Calculated properties

Formula & System & Functional & Remark & Defect level (0/-1) above E_V of 4H-SiC [eV] & Thermodynamic charge-transition level ε(0/-1) below the conduction-band minimum of 4H-SiC [eV] & ε(0/-1) − E_VBM, a-SiO₂ [eV] & E_C − E_t (0/-1, a-SiO₂) [eV] \\
\hline
interstitial O near the interface of SiO₂ with the polar 4H-SiC faces, (0001) and (000-1) & C-face (0001̄) 4H-SiC/a-SiO₂ interface 2, 3.9 Å on the SiO₂ side, bonded to 2 Si in the 0 state and to 2 Si in the -2 state & hybrid DFT (HSE06) & one site in one model; its rebonding leaves an atom further out short of a bond; the defect moves or rebonds away from this site; this method missed its lab check & 0.27 & 2.86 & 2.41 & 5.06 \\